Simulation summary

SnAl$_{2}$Te (I$\bar{4}$2d); HSEsol; theoretical least direct gap: 1.65 eV; theoretical band gap with spin-orbit coupling: 1.38 eV; density: 4.21 g/cm³; energy above competing phases: 72 meV/atom
Mo$_{2}$MgLa$_{4}$O$_{12}$ (P$\bar{1}$); r²SCAN+U; theoretical least direct gap: 1.56 eV; theoretical band gap with spin-orbit coupling: 1.52 eV
Zn$_{2}$MgTe$_{3}$ (Cc); HSE06; theoretical least direct gap: 2.48 eV; theoretical band gap with spin-orbit coupling: 2.18 eV; density: 4.87 g/cm³; energy above competing phases: 11 meV/atom
brown phase BaNd2CuO5; HSE06 (remark: 4f levels left out); theoretical least direct gap: 3.88 eV; theoretical band gap with spin-orbit coupling: 3.59 eV
Na$_{8}$Si$_{7}$O$_{18}$ (R$\bar{3}$c); HSE06; theoretical least direct gap: 6.53 eV
Zn$_{2}$HgMgS$_{4}$ (I$\bar{4}$); r²SCANh; theoretical least direct gap: 2.60 eV; theoretical band gap with spin-orbit coupling: 2.58 eV; density: 4.62 g/cm³; energy above competing phases: 22 meV/atom
Gd$_{2}$GeO$_{5}$ (P2$_{1}$/c); HSE06; theoretical least direct gap: 5.63 eV; theoretical band gap with spin-orbit coupling: 5.62 eV
Ag$_{4}$BaTe$_{3}$ (P4/mmm); HSE06; theoretical least direct gap: 1.05 eV